| compound | case | method | remark | result |
|---|---|---|---|---|
| interstitial C in the subsurface of Si-terminated NiSi₂(111) | C areal density 2.0 nm⁻², energetically preferred site between 2.58 and 5.16 Å deep | rev-vdW-DF2 | a whole plane shifted sideways, so it may depend on the slab's size | lowest of the three vibrational frequencies of C (host atoms fixed) 421 cm⁻¹; wavenumber ν̃ of the second highest of three localised carbon vibrations in a static lattice 689 cm⁻¹; highest of the three vibrational frequencies of C (host atoms fixed) 775 cm⁻¹ |
| interstitial C in the W(110) subsurface | 1.8 C atoms/nm², lowest-energy site within 2.15 Å below the surface | rev-vdW-DF2 | - | lowest of the three vibrational frequencies of C (host atoms fixed) 518 cm⁻¹; wavenumber ν̃ of the second highest of three localised carbon vibrations in a static lattice 548 cm⁻¹; highest of the three vibrational frequencies of C (host atoms fixed) 872 cm⁻¹ |
| adatom of carbon on the CoSi₂(110) surface terminated by a mixed cobalt–silicon layer | 1.2 C atoms per nm², energetically preferred site | rev-vdW-DF2 | - | lowest of the three vibrational frequencies of C (host atoms fixed) 442 cm⁻¹; wavenumber ν̃ of the second highest of three localised carbon vibrations in a static lattice 514 cm⁻¹; highest of the three vibrational frequencies of C (host atoms fixed) 792 cm⁻¹ |
| atomic C on the stepped Mo(321) surface | 1.8 C atoms per nm², energetically preferred site | rev-vdW-DF2 | - | lowest of the three vibrational frequencies of C (host atoms fixed) 344 cm⁻¹; wavenumber ν̃ of the second highest of three localised carbon vibrations in a static lattice 482 cm⁻¹; highest of the three vibrational frequencies of C (host atoms fixed) 488 cm⁻¹ |
| C adatom on the Si-terminated TaSi₂(101̄2) surface | 1.0 C atoms per nm², energetically preferred site | rev-vdW-DF2 | - | lowest of the three vibrational frequencies of C (host atoms fixed) 457 cm⁻¹; wavenumber ν̃ of the second highest of three localised carbon vibrations in a static lattice 586 cm⁻¹; highest of the three vibrational frequencies of C (host atoms fixed) 607 cm⁻¹ |
| transition state for C diffusion into Ir(111) | C at 1.7 at./nm², between its strongest binding sites on the surface and within 2.15 Å below it | rev-vdW-DF2 | - | lower of the two C vibrational frequencies perpendicular to the path (host atoms fixed) 565 cm⁻¹; higher of the two C vibrational frequencies perpendicular to the path (host atoms fixed) 840 cm⁻¹ |
| subsurface C interstitial in RhAl(110) (Al/Rh termination) | 1.3 C atoms/nm², lowest-energy site within 2.15 Å below the surface | rev-vdW-DF2 | - | lowest of the three vibrational frequencies of C (host atoms fixed) 430 cm⁻¹; wavenumber ν̃ of the second highest of three localised carbon vibrations in a static lattice 491 cm⁻¹; highest of the three vibrational frequencies of C (host atoms fixed) 612 cm⁻¹ |
| subsurface interstitial C under the Si-terminated C54-TiSi2(111) surface | axes a < b < c, 1.5 C atoms/nm², most stable site up to 2.15 Å deep | rev-vdW-DF2 | the clean surface is partly reconstructed; a host atom moved far off its site | lowest of the three vibrational frequencies of C (host atoms fixed) 254 cm⁻¹; wavenumber ν̃ of the second highest of three localised carbon vibrations in a static lattice 454 cm⁻¹; highest of the three vibrational frequencies of C (host atoms fixed) 758 cm⁻¹ |